Simulation summary

DFT (PBEsol) run on ordered Ta0.5Nb0.5N (space group Imm2, no. 44), -3% (001) biaxial strain finished: energy difference ΔE with respect to the unstrained lattice = 55.47 meV atom⁻¹, direction-averaged in-plane stress σip (positive for tension) = -28.73 GPa
DFT (PBE) run on CaGa4O7 (space group C2/c, no. 15), +1% (001) biaxial strain finished: energy difference ΔE with respect to the unstrained lattice = 1.498 meV atom⁻¹, direction-averaged in-plane stress σip (positive for tension) = 1.667 GPa
DFT (PBE) run on ordered W0.5Mo0.5O3 (space group Amm2, no. 38), +1.2% [100]/[010] shear strain finished: energy difference ΔE with respect to the unstrained lattice = 0.403 meV atom⁻¹, τ = 0.698 GPa
r2SCAN meta-GGA run on ordered Zr0.5Ti0.5O2 (space group Pmma, no. 51), -4.5% biaxial (001) strain at constant perpendicular cell length finished: energy difference ΔE with respect to the unstrained lattice = 85.17 meV atom⁻¹, direction-averaged in-plane stress σip (positive for tension) = -26.28 GPa
r2SCAN+D3(BJ) run on TaCl2I2 (space group Immm), +2.25% shear strain between [010] and [100] finished: energy difference ΔE with respect to the unstrained lattice = 0.379 meV atom⁻¹, τ = 0.169 GPa
MACE-MPA-0+D3(BJ) (machine-learned potential) run on NbS2Cl2 (space group C2/m, no. 12), -2.4% uniaxial strain parallel to [100] finished: energy difference ΔE with respect to the unstrained lattice = 3.342 meV atom⁻¹, longitudinal stress in uniaxial tension (+) or compression (−) = -2.039 GPa
DFT (PBEsol) run on Co3NiC2 (space group Pm, no. 6), -2.4% (001) biaxial strain (remark: doubtful) finished: energy difference ΔE with respect to the unstrained lattice = 11.16 meV atom⁻¹
SCAN run on Cs2PtC2 (space group P-3m1, no. 164), +4.5% uniaxial strain parallel to [0001] finished: energy difference ΔE with respect to the unstrained lattice = 40.38 meV atom⁻¹, longitudinal stress in uniaxial tension (+) or compression (−) = 9.534 GPa
r2SCAN+rVV10 run on hexagonal boron nitride, -1.5% (0001) biaxial strain finished: energy difference ΔE with respect to the unstrained lattice = 15.01 meV atom⁻¹, direction-averaged in-plane stress σip (positive for tension) = -18.31 GPa
DFT (PBE) run on La2YAl3O9 (space group Cmmm, no. 65), +1% (001) biaxial strain finished: energy difference ΔE with respect to the unstrained lattice = 2.255 meV atom⁻¹, direction-averaged in-plane stress σip (positive for tension) = 3.555 GPa
GFN1-xTB (tight binding) run on TiMoS4 (space group P-6m2, no. 187), -0.75% uniaxial strain parallel to [1-100] (remark: doubtful: it relaxed to a cell whose proportions differ from the given one's by over 8%) finished: energy difference ΔE with respect to the unstrained lattice = 0.333 meV atom⁻¹, longitudinal stress in uniaxial tension (+) or compression (−) = -0.913 GPa
WC run on zirconium disulfide (ZrS2), two-dimensional structure, uniaxial Δa/a0 = -0.75%, with a the shortest lattice vector finished: energy difference ΔE with respect to the unstrained lattice = 0.649 meV atom⁻¹, in-plane uniaxial stress (+ tensile, − compressive) = -0.585 N/m